DFT results

Al on Ti's site in rhombohedral BaTiO3 in R3m (with the pure elements as reservoirs) was studied in DFT-HSE06 (remark: a hybrid suits this metal reservoir poorly; not checked against measurements), where its formation energy with Fermi level in mid gap equals 2.51 eV, its most stable charge with Fermi level in mid gap equals -1 e, its formation energy with Fermi level at valence band top (charge +1) equals 2.71 eV and its formation energy with Fermi level at valence band top (charge -1) equals 4.66 eV.

Within rev-vdW-DF2 with HSE06 band edges, a W substitutional on Cd (WCd) in wurtzite cadmium monosulfide in P6₃mc, no. 186 (atoms exchanged with reservoirs of the pure elements) (remark: not checked against measurements) is found to have a formation energy with Fermi level in mid gap of 2.49 eV and a most stable charge with Fermi level in mid gap of 2 e.

Within DFT-HSE06, a Ru substitutional on Si (RuSi) in 4H-carborundum (at the 2b position with 4 carbon neighbors averaging 1.89 Å away, atoms exchanged with the elements in their pure form) (remark: a hybrid suits this metal reservoir poorly; not checked against measurements) is found to have a formation energy with Fermi level in mid gap of 3.80 eV, a most stable charge with Fermi level in mid gap of 0.00 e, a formation energy with Fermi level at valence band top (charge +1) of 3.09 eV, a formation energy with Fermi level at valence band top (charge 0) of 3.80 eV and a formation energy with Fermi level at valence band top (charge -1) of 6.49 eV.

A Ti substitutional on Nb (TiNb) in trigonal lithium metaniobate (atoms exchanged with reservoirs of the pure elements) was studied in DFT-HSE06 (remark: a hybrid suits this metal reservoir poorly; not checked against measurements), where its formation energy with Fermi level in mid gap equals 0.26 eV, its most stable charge with Fermi level in mid gap equals -1 e and its formation energy with Fermi level at valence band top (charge -1) equals 2.88 eV.

Within r2SCAN with HSE06 band edges, a C substitutional on F (CF) in trigonal yttrium oxide fluoride (atoms exchanged with reservoirs of the pure elements) (remark: not checked against measurements) is found to have a formation energy with Fermi level in mid gap of 10.43 eV and a most stable charge with Fermi level in mid gap of 1 e.

Within DFT-HSE06, C in an interstitial position (Cᵢ) in AlAs (aluminium arsenide) (atoms exchanged with reservoirs of the pure elements) (remark: a lower state may be missing; not checked against measurements) is found to have a formation energy with Fermi level in mid gap of 4.67 eV, a most stable charge with Fermi level in mid gap of 0.00 e, a formation energy with Fermi level at valence band top (charge +1) of 4.10 eV, a formation energy with Fermi level at valence band top (charge 0) of 4.67 eV, a formation energy with Fermi level at valence band top (charge -1) of 6.04 eV and a formation energy with Fermi level at valence band top (charge -2) of 7.76 eV.

Co in an interstitial position (Coᵢ) in 3R-moly disulfide in R3m, no. 160 (atoms exchanged with reservoirs of the pure elements) was studied in DFT-HSE06 (remark: a lower state may be missing; a hybrid suits this metal reservoir poorly; not checked against measurements), where its formation energy with Fermi level in mid gap equals 0.55 eV, its most stable charge with Fermi level in mid gap equals 1 e, its formation energy with Fermi level at valence band top (charge +2) equals -0.20 eV, its formation energy with Fermi level at valence band top (charge +1) equals -0.12 eV and its formation energy with Fermi level at valence band top (charge 0) equals 1.17 eV.

Within DFT-HSE06, interstitial N in HfZrO4 in P-1 (an ordered alloy, with the pure elements as reservoirs) (remark: a lower state may be missing; not checked against measurements) is found to have a formation energy with Fermi level in mid gap of 4.54 eV, a most stable charge with Fermi level in mid gap of -1 e, a formation energy with Fermi level at valence band top (charge +3) of -0.98 eV, a formation energy with Fermi level at valence band top (charge +2) of 0.10 eV, a formation energy with Fermi level at valence band top (charge +1) of 2.13 eV and a formation energy with Fermi level at valence band top (charge -1) of 7.26 eV.

Within r2SCAN with HSE06 band edges, Cr in an interstitial position (Crᵢ) in ordered Ge₀.₂₅Si₀.₇₅ in P-4m2, no. 115 (ordered alloy, chemical potentials referenced to the elemental phases) (remark: a lower state may be missing; not checked against measurements) is found to have a formation energy with Fermi level in mid gap of 1.67 eV and a most stable charge with Fermi level in mid gap of 1 e.

Within DFT-HSE06, Si in an interstitial position (Siᵢ) in ordered Ga₀.₁₂₅Al₀.₈₇₅N in Cm, no. 8 (ordered alloy, chemical potentials referenced to the elemental phases) (remark: a lower state may be missing; not checked against measurements) is found to have a formation energy with Fermi level in mid gap of 7.43 eV, a most stable charge with Fermi level in mid gap of 2 e, a formation energy with Fermi level at valence band top (charge +4) of -2.22 eV, a formation energy with Fermi level at valence band top (charge +2) of 2.20 eV, a formation energy with Fermi level at valence band top (charge 0) of 9.03 eV and a formation energy with Fermi level at valence band top (charge -1) of 13.21 eV.

Within DFT-HSE06, a F substitutional on Ge (FGe) in zinc blende Ge₀.₅Si₀.₅ (atoms exchanged with reservoirs of the pure elements) (remark: not checked against measurements) is found to have a formation energy with Fermi level in mid gap of 0.13 eV, a most stable charge with Fermi level in mid gap of -1 e, a formation energy with Fermi level at valence band top (charge +1) of -0.05 eV, a formation energy with Fermi level at valence band top (charge 0) of 0.13 eV and a formation energy with Fermi level at valence band top (charge -1) of 0.68 eV.

Within rev-vdW-DF2 with HSE06 band edges, a Ge substitutional on S (GeS) in 2H-tungsten(IV) sulfide in P6₃/mmc, no. 194 (atoms exchanged with reservoirs of the pure elements) (remark: not checked against measurements) is found to have a formation energy with Fermi level in mid gap of 3.13 eV and a most stable charge with Fermi level in mid gap of -1 e.

Within rev-vdW-DF2 with HSE06 band edges, a Zn substitutional on Si (ZnSi) in β-trisilicon tetranitride in P6₃/m, no. 176 (atoms exchanged with reservoirs of the pure elements) (remark: not checked against measurements) is found to have a formation energy with Fermi level in mid gap of 3.19 eV and a most stable charge with Fermi level in mid gap of -2 e.

A Hf substitutional on Ga (HfGa) in monoclinic gallium sesquioxide (4i site, CN = 6 (O), d_avg = 2.00 Å, each μ equal to that of the pure element) was studied in DFT-HSE06 (remark: a hybrid suits this metal reservoir poorly; not checked against measurements), where its formation energy with Fermi level in mid gap equals -5.08 eV, its most stable charge with Fermi level in mid gap equals 1 e and its formation energy with Fermi level at valence band top (charge +1) equals -7.19 eV.

Interstitial H in zinc-blende ZnSe in F-43m (with the pure elements as reservoirs) was studied in DFT-HSE06 (remark: not checked against measurements), where its formation energy with Fermi level in mid gap equals 1.32 eV, its most stable charge with Fermi level in mid gap equals 1 e, its formation energy with Fermi level at valence band top (charge +1) equals 0.11 eV and its formation energy with Fermi level at valence band top (charge -1) equals 3.55 eV.

A F substitutional on O (FO) in ferroelectric lithium metatantalate (atoms exchanged with reservoirs of the pure elements) was studied in rev-vdW-DF2 with HSE06 band edges (remark: not checked against measurements), where its formation energy with Fermi level in mid gap equals -1.29 eV and its most stable charge with Fermi level in mid gap equals 1 e.

Hf on Ge's site in alpha-quartz GeO2 in P3121 (with the pure elements as reservoirs) was studied in r2SCAN with HSE06 band edges (remark: not checked against measurements), where its formation energy with Fermi level in mid gap equals -4.85 eV and its most stable charge with Fermi level in mid gap equals 0.00 e.

Within rev-vdW-DF2 with HSE06 band edges, a H substitutional on Se (HSe) in 2H-tungsten(IV) selenide (atoms exchanged with reservoirs of the pure elements) (remark: not checked against measurements) is found to have a formation energy with Fermi level in mid gap of 2.73 eV and a most stable charge with Fermi level in mid gap of 0.00 e.

Interstitial Ni in As2Se3 in C2/m (with the pure elements as reservoirs) was studied in r2SCAN+rVV10 with HSE06 band edges (remark: a lower state may be missing; not checked against measurements), where its formation energy with Fermi level in mid gap equals 0.36 eV and its most stable charge with Fermi level in mid gap equals 0.00 e.

Within rev-vdW-DF2 with HSE06 band edges, Co on Zn's site in ZnTe in F-43m (with the pure elements as reservoirs) (remark: not checked against measurements) is found to have a formation energy with Fermi level in mid gap of 1.55 eV and a most stable charge with Fermi level in mid gap of 0.00 e.

Within rev-vdW-DF2 with HSE06 band edges, Cd on Al's site in alpha-Al2O3 in R-3c (with the pure elements as reservoirs) (remark: not checked against measurements) is found to have a formation energy with Fermi level in mid gap of 6.41 eV and a most stable charge with Fermi level in mid gap of -1 e.

Li on B's site in h-BN in P63/mmc (with the pure elements as reservoirs) was studied in r2SCAN+rVV10 with HSE06 band edges (remark: not converged with the cell's size; not checked against measurements), where its formation energy with Fermi level in mid gap equals 6.35 eV and its most stable charge with Fermi level in mid gap equals -1 e.

A P substitutional on As (PAs) in zinc blende boron monoarsenide (atoms exchanged with reservoirs of the pure elements) was studied in DFT-HSE06 (remark: not checked against measurements), where its formation energy with Fermi level in mid gap equals -0.63 eV, its most stable charge with Fermi level in mid gap equals 0.00 e and its formation energy with Fermi level at valence band top (charge 0) equals -0.63 eV.

Cu in an interstitial position (Cuᵢ) in wurtzite cadmium(II) selenide (atoms exchanged with reservoirs of the pure elements) was studied in rev-vdW-DF2 with HSE06 band edges (remark: a lower state may be missing; not checked against measurements), where its formation energy with Fermi level in mid gap equals 0.67 eV and its most stable charge with Fermi level in mid gap equals 1 e.